InGaZnO4 [P2/m], Si_Ga-F_i pair, Ga and Zn ordered in rows, charge +1, spin 1/2, about C1 symmetry, nucleus: In with 6 O at 2.15 to 2.25 Å, 4.93 Å from the atom with the most spin by r2SCAN on HSE06 geometries (remark: a lower, rearranged state exists; the isotropic part lacks core polarization) → Fermi contact hyperfine parameter a of ¹¹⁵In -11.0 MHz, axial component of the ¹¹⁵In hyperfine tensor, (A∥ − a_iso)/2 -0.24 MHz
bixbyite In2O3 [Ia-3], interstitial F next to interstitial F, charge -1, spin 1/2, about C1 symmetry, nucleus: In with 6 O at 2.11 to 2.24 Å, 4.64 Å from the atom with the most spin by r2SCAN on HSE06 geometries (remark: the isotropic part lacks core polarization) → Fermi contact hyperfine parameter a of ¹¹⁵In -23.4 MHz, axial component of the ¹¹⁵In hyperfine tensor, (A∥ − a_iso)/2 1.47 MHz